According to r²SCAN+rVV10, As_Co in L12 VCo3 (on 1 of 24 sublattice sites) has a ΔE_sub of -0.45 eV.
According to LDA, a neutral Se-on-Sb antisite (site 1 of 4) in Ge2Sb4SeTe7 in Pm (28-atom cell, from the pure elements) (remark: doubtful: it includes the strain energy of another functional's geometry) has a formation energy of 1.10 eV.
According to MACE-MPA-0 (machine-learned potential), TaNb3Ru2 in Amm2 has a shear sound speed (polycrystalline) of 2.370 km s⁻¹ and a Debye temperature from elastic constants of 312.2 K.
At the PBEsol level, AcHO2 in P2_1/m (remark: doubtful) shows a directional harmonic mean hole mass ⟨1/mh*⟩⁻¹ of 3.911 mₑ.